Task: estimate the rev-vdW-DF2 result for monoclinic CdMg$_2$O$_4$Sn (Pm, #6).
Answer: hole conductivity effective mass (directional harmonic mean) 0.554 m_e, G$_{Hill}$ 38.39 GPa, isotropic Young's modulus in the Voigt–Reuss–Hill (VRH) scheme 102.0 GPa, VRH Poisson's ratio 0.329 and longitudinal sound speed in the polycrystalline material 5.227 km s⁻¹